Computed values

Compound	Symmetry	Theory	Result
YCu2Sn2	P2_1/m	r²SCAN	imaginary dielectric function ε2 (interband only) at 0.5 eV 60; imaginary dielectric function ε2 (interband only) at 0.75 eV 41; imaginary dielectric function ε2 (interband only) at 1 eV 25; imaginary dielectric function ε2 (interband only) at 1.25 eV 20; imaginary dielectric function ε2 (interband only) at 1.5 eV 20; imaginary dielectric function ε2 (interband only) at 2 eV 22
AgF	Pmmn	r²SCAN	imaginary dielectric function ε2 (interband only) at 3 eV 1.8; imaginary dielectric function ε2 (interband only) at 5 eV 2.3
Y4Rh3Ge	Pmm2	r²SCAN	imaginary dielectric function ε2 (interband only) at 0.5 eV 73; imaginary dielectric function ε2 (interband only) at 0.75 eV 49; imaginary dielectric function ε2 (interband only) at 1 eV 35; imaginary dielectric function ε2 (interband only) at 1.25 eV 34; imaginary dielectric function ε2 (interband only) at 1.5 eV 31; imaginary dielectric function ε2 (interband only) at 2 eV 22
Tb2Ni2Zn	Immm	r²SCAN	imaginary dielectric function ε2 (interband only) at 3 eV 14; imaginary dielectric function ε2 (interband only) at 5 eV 5.1
Mg2Pd5SnSi2	P4/mbm	r²SCAN	imaginary dielectric function ε2 (interband only) at 0.5 eV 101; imaginary dielectric function ε2 (interband only) at 0.75 eV 51; imaginary dielectric function ε2 (interband only) at 1 eV 45; imaginary dielectric function ε2 (interband only) at 1.25 eV 32; imaginary dielectric function ε2 (interband only) at 1.5 eV 23; imaginary dielectric function ε2 (interband only) at 2 eV 14
ZrPo	P63/mmc	r²SCAN	imaginary dielectric function ε2 (interband only) at 0.5 eV 53; imaginary dielectric function ε2 (interband only) at 0.75 eV 45; imaginary dielectric function ε2 (interband only) at 1 eV 37; imaginary dielectric function ε2 (interband only) at 1.25 eV 30; imaginary dielectric function ε2 (interband only) at 1.5 eV 23; imaginary dielectric function ε2 (interband only) at 2 eV 20
BaCa4Ge3	P4/mmm	r²SCAN	imaginary dielectric function ε2 (interband only) at 0.5 eV 7.8; imaginary dielectric function ε2 (interband only) at 0.75 eV 7.0; imaginary dielectric function ε2 (interband only) at 1 eV 7.0; imaginary dielectric function ε2 (interband only) at 1.25 eV 5.7; imaginary dielectric function ε2 (interband only) at 1.5 eV 6.3; imaginary dielectric function ε2 (interband only) at 2 eV 8.6
La2Mg4PdAu	Amm2	r²SCAN	imaginary dielectric function ε2 (interband only) at 0.5 eV 60; imaginary dielectric function ε2 (interband only) at 0.75 eV 43; imaginary dielectric function ε2 (interband only) at 1 eV 31; imaginary dielectric function ε2 (interband only) at 1.25 eV 26; imaginary dielectric function ε2 (interband only) at 1.5 eV 28; imaginary dielectric function ε2 (interband only) at 2 eV 21